DFT results

r2SCAN+D3(BJ) gives the (10-10) surface of silver subfluoride (Ag2F) (P-3m1) (7.6 Å film) (remark: doubtful: it includes the strain energy of another functional's geometry) a surface energy of 1.03 J/m².
PET-OMat-S (machine-learned potential) gives a (11-20) slab of GaInScN3 (P3m1) (film 4.8 angstroms in thickness) a surface energy of 1.85 J/m².
GGA-PBEsol predicts that the (110) surface of ZnCl2 (I-42d) (9.7 Å film) has a surface energy of 0.27 J/m².
LDA gives a (11-20) slab of PbSi7 (R3m) (film 3.9 angstroms in thickness) (remark: doubtful: it includes the strain energy of another functional's geometry) a surface energy of 1.06 J/m².